First-principles data

crystal; case; method; remark; lower limit of log10 r_uptake(W(110)) − log10 r_uptake(SiO₂) at 350 °C; upper limit of log10 of the uptake rate on W(110) over that on SiO₂ at 350 °C
pristine W(110) compared to a-SiO₂ with a surface OH density of 4.1 per nm²; "initial uptake of bis(cyclopentadienyl)dimethylhafnium after the inhibitor 3-hexyne (100 Pa; a full layer wherever it stays), precursor supplied at 10 Pa"; transition-state theory on optB88-vdW//r²SCAN+rVV10 (no better than guessing on published processes); "r2SCAN+rVV10 missed its lab check on sticking probabilities; first steps on ideal surfaces, not a film's selectivity; one patch of a glass that a learned potential made; the limits are for a further step that takes 1 s or no time; the slab has a lower form; this approach missed its lab check on selectivity; uptake on W(110) may be too low"; -27.1; -25.6